Task: estimate the HISS result for N_O in a-InGaZnO4 (where the host O had bonds of 1.89, 2.07, 2.13 and 2.15 Å to Ga, Zn, In and Zn, respectively) (remark: a learned potential made the glass; not checked against measurements, and a related check on crystals missed; a single hole may be bound too weakly; one site in one model).
Answer: effective correlation energy U_eff 0.20 eV